* bixbyite In₂O₃, F_O–V_In, charge -1, spin 1/2, on the In site with 6 O at a mean 2.19 Å, about C1 symmetry, nucleus: In with 6 O at 2.13 to 2.26 Å, 4.76 Å from the atom with the most spin: PBEsol on HSE06 geometries (remark: this charge is never the stable one; the isotropic part lacks core polarization) ¹¹⁵In isotropic hyperfine constant -46.2 MHz, ¹¹⁵In anisotropic HF coupling A_aniso (A∥ = A_iso + 2A_aniso) 2.68 MHz